First-principles data

Q: What does DFT (r2SCAN) give for triclinic As1 Bi2 P1 Sn2 Zn2 (space group P1, triclinic)?
A: The v_t (polycrystal) is 2.072 km s⁻¹ and the Θ_D (elastic) is 224.1 K.

Q: What does DFT (PBEsol) give for ZrRhPdAg (space group Pmmm)?
A: The v_t (polycrystal) is 2.846 km s⁻¹ and the Θ_D (elastic) is 376.5 K.

Task: estimate the PET-MAD-S 1.6 (machine-learned potential) result for Mg2CdPd3Zn2 (space group Immm).
Answer: v_t (polycrystal) 2.145 km s⁻¹ and Θ_D (elastic) 285.9 K

Task: estimate the DFT (PBEsol) result for monoclinic Al2 Bi1 Ga2 Sb3 (space group C2, monoclinic).
Answer: v_t (polycrystal) 2.287 km s⁻¹ and Θ_D (elastic) 244.8 K

Q: What does DFT (PBEsol) give for orthorhombic Ca1 O3 (space group Aea2, orthorhombic)?
A: The v_t (polycrystal) is 2.953 km s⁻¹ and the Θ_D (elastic) is 432.4 K.

Task: estimate the SevenNet-0 (machine-learned potential) result for orthorhombic Co6 Cr3 Ga2 In1 (space group Immm, orthorhombic).
Answer: v_t (polycrystal) 1.833 km s⁻¹ and Θ_D (elastic) 268.9 K

Task: estimate the MACE-MPA-0 (machine-learned potential) result for monoclinic O1 S5 Zn6 (space group Pm, monoclinic).
Answer: v_t (polycrystal) 2.708 km s⁻¹ and Θ_D (elastic) 339.7 K

Task: estimate the MACE-MPA-0+D3(BJ) (machine-learned potential) result for CsRbK2Au2Bi2 (space group Pm).
Answer: v_t (polycrystal) 1.033 km s⁻¹ and Θ_D (elastic) 103.2 K

Q: What does MACE-MPA-0 (machine-learned potential) give for tetragonal C4 Co4 Lu3 Y1 (space group I-42m, tetragonal)?
A: The v_t (polycrystal) is 2.505 km s⁻¹ and the Θ_D (elastic) is 344.1 K.

Q: What does hybrid DFT (HSE06) give for CsRb2LiF4 (space group Imm2)?
A: The v_t (polycrystal) is 1.475 km s⁻¹ and the Θ_D (elastic) is 179.7 K.

Q: What does DFT (PBEsol) give for orthorhombic Co1 Mo2 Pt1 (space group Pmm2, orthorhombic)?
A: The v_t (polycrystal) is 3.344 km s⁻¹ and the Θ_D (elastic) is 462.6 K.

Q: What does DFT (r2SCAN) give for tetragonal Ce1 Mg1 Sn1 (space group I4/mmm, tetragonal)?
A: The v_t (polycrystal) is 2.586 km s⁻¹ and the Θ_D (elastic) is 282.1 K.

Q: What does DFT (r2SCAN) give for Sc5InN6 (space group Pmmm)?
A: The v_t (polycrystal) is 5.445 km s⁻¹ and the Θ_D (elastic) is 789.7 K.

Task: estimate the DFT (PBEsol) result for cubic As3 Ca4 Na4 P1 (space group P-43m, cubic).
Answer: v_t (polycrystal) 2.940 km s⁻¹ and Θ_D (elastic) 325.2 K

Q: What does SevenNet-0 (machine-learned potential) give for monoclinic Cu2 Ni3 Pt1 (space group C2/m, monoclinic)?
A: The v_t (polycrystal) is 2.039 km s⁻¹ and the Θ_D (elastic) is 299.6 K.

Task: estimate the DFT (PBEsol) result for Be2HgZnS4 (space group Cm).
Answer: v_t (polycrystal) 2.717 km s⁻¹ and Θ_D (elastic) 345.5 K